r²SCAN+rVV10 predicts that tetragonal SrTiO3(001) (TiO2 termination), clean at the outset, after O→Br exchange of 2.5 O per nm² with 2 Br per O removed (A = 1.21 nm² per surface cell) (remark: a rebuilt layer, which a real surface needn't reach; from a provisional projection) has a bond-averaged Br-Ti ICOHP for added Br atoms with Ti coordination number 2 of -2.42 eV and an avg. Br-Ti bond order from ICOBI, added Br on 2 Ti of 0.47.